DFT results

Hg2TeS [Ima2] by DFT (LDA) => density of states within about 0.2 eV of the Fermi level 0.409 states/eV per atom
monoclinic Sn4Cu2AuCo [P2/m, No. 10] by DFT (LDA) => density of states within about 0.2 eV of the Fermi level 0.499 states/eV per atom
orthorhombic PbAu4SiP4 [Amm2, No. 38] by DFT (PBE) => density of states within about 0.2 eV of the Fermi level 0.269 states/eV per atom
hexagonal WPF [P-6m2, No. 187] by r2SCAN+rVV10 => density of states within about 0.2 eV of the Fermi level 0.863 states/eV per atom